The (1 1 0) facet of half-Heusler titanium cobalt antimonide (d<sub>slab</sub> = 6.2 Å) was studied in DFT (r2SCAN), where its E<sub>surf</sub> equals 1.9 J/m^2.
Within PBE+D3(BJ), an ultrathin sheet of BiSbTe<sub>3</sub> (space group R-3m) (1 layer thick) is found to have a cleavage energy E<sub>cl</sub> of 0.5 J/m^2.
NiCu2Al3 (space group P-3m1) was studied in revPBE, where its electronic density of states near the Fermi level (within about 0.2 eV) equals 0.204 states/eV per atom.
Within DFT-PBEsol, tin substituting for titanium (site 1 of 2) in BST 50/50 (space group R3m) (1 out of 6) is found to have an a-axis length of 5.611 Å, a c-axis lattice parameter of 13.77 Å, an avg. dopant–NN distance (6 neighbors) of 2.052 Å and a change in cell volume per atom of 1.354 %.